First-principles data

We ran HSE06 on the (1 0 0) face of tetragonal PtIr₂ (I4/mmm) (9.6 Å thick layer) (remark: doubtful: it includes the strain energy of another functional's geometry) and found that its specific surface energy is 2.9 J/m².